ωB97X-D3(BJ) gives gaseous AgMe⁻ (doublet, anion of: methylsilver) a Hirshfeld atomic charge of Ag of -0.53 e, a charge on the methyl ligand from Hirshfeld population analysis of -0.47 e, a Hirshfeld spin on Ag of 0.86 and a net Hirshfeld spin population (α − β) on Me of 0.14. ωB97X-D3(BJ) predicts that gaseous AgI⁻ (doublet, anion of: silver monoiodide) has a Hirshfeld atomic charge of Ag of -0.39 e, a Hirshfeld atomic charge of I of -0.61 e, a Hirshfeld spin on Ag of 0.90 and a Hirshfeld spin on I of 0.10. ωB97X-D3(BJ) gives gaseous AgS⁺ (triplet, cation of: silver monosulfide) a Hirshfeld atomic charge of Ag of 0.68 e, a Hirshfeld atomic charge of S of 0.33 e, a Hirshfeld spin on Ag of 0.10 and a Hirshfeld spin on S of 1.90. ωB97X-D3(BJ) predicts that gaseous Ag(PF3)⁺ (singlet, cation of: (trifluorophosphine)silver) has a Hirshfeld atomic charge of Ag of 0.67 e and a Hirshfeld charge of the trifluorophosphine ligand of 0.33 e.